When F on O's site in amorphous In-Ga oxide (In:Ga = 3:1) (Fermi level at the conduction band minimum, against ½F2 and ½O2) is calculated with HSE06 (remark: a learned potential made the glass; not checked against measurements; some sites trap no further electrons), the site-to-site variation (standard deviation) of ΔHf for the defect with charge +1 is 0.40 eV. When one F atom replacing one O atom in amorphous In-Zn oxide (In:Zn atomic ratio 1:3) (EF at the CBM, chemical potentials referenced to ½F2 and ½O2) is calculated with HSE06 (remark: a learned potential made the glass; not checked against measurements; the sites that gave a value needn't be typical; some sites trap no further electrons; some of its traps are shallow in r2SCAN, and may ionise in a larger cell), the site-to-site variation (standard deviation) of ΔHf for the defect with charge -1 is 0.81 eV.